At the HSE level, BeZn2Te3 (P3m1) (at 0.5 GPa) shows a volume of 26.5 Å³ per atom. At the HSE03 level, CaAuC2 (Amm2) shows a density of states within about 0.2 eV of the Fermi level of 0.204 states/eV per atom and a mean Fermi velocity of 5.976 10⁵ m/s. At the r²SCAN level, Sr3BN3 (P4/mmm) (remark: without LO-TO splitting) shows a top optical phonon of 1697 cm⁻¹. At the GGA-PBEsol level, WVC (P-3m1) shows a resistivity times mean free path, ρλ (in the basal plane) of 10.52 10⁻¹⁶ Ω m², a resistivity times mean free path, ρλ (along c) of 8.421 10⁻¹⁶ Ω m², a Poisson's ratio (Hill average) of 0.255, a longitudinal speed of sound in a polycrystal of 6.437 km/s, a transverse speed of sound in a polycrystal of 3.690 km/s and an elastic Debye temperature of 540.6 K. According to PBEsol+D3(BJ), Rb2AuCuTe2 (C2/m) has a hole mass (harmonic mean over directions) of 0.559 m_e. According to r²SCAN, ZrPd2O6 (P-31m) (under uniaxial strain of -0.5% in the [1-100] direction) has a lattice constant a of 5.075 Å, a lattice constant c of 4.543 Å, a density of 6.538 g/cm³, a mean distance to the nearest neighbour of 2.001 Å, a shortest distance from Pd to its first shell of neighbours of 1.987 Å and a longest distance from Pd to its first shell of neighbours of 1.988 Å. At the DFT-LDA level, AlSnO3 (P-31m) shows a mean electron mass of 0.35 electron masses. According to PBE0-1/3, RbO3Cl (P21/m) (in the unit cell of KO3Cl) has a calculated smallest direct gap of 9.106 eV. At the HSE level, rutile-type ZrO2 (biaxially strained by +3% in the (001) plane, cell otherwise fixed) shows a calculated band gap of 4.97 eV. In the lab, ZrO2 (phase not stated) shows a band gap of 5.8 eV (gate oxide). According to GGA-PBEsol, Cs2PbBr4 (C2/m) has an elastic Debye temperature of 126.0 K. At the GGA-PBEsol level, BaAuP (I41md) shows a volume of 24.6 Å³ per atom. According to HSE, HfTiZr6 (Cmmm) has a volume of 22.4 Å³ per atom. According to optB88-vdW, Ba3HfTi2P6 (C2/m) has an energy of formation of -1.15 eV per atom. According to r²SCAN, TaV2MoP4 (Pmm2) has an electron-phonon coupling constant λ of 0.262 and an electrons' mean free path at 300 K of 6.030 nm. According to r²SCAN, KLiAgVTe4 (I-4) (in the unit cell of KNaLiVTe4) (remark: without LO-TO splitting) has a top optical phonon of 289 cm⁻¹. At the r²SCAN+D3(BJ) level, ZrVI6 (P-31m) (P = 8 GPa) (remark: not the ground state) shows a change in volume of -22.98 %.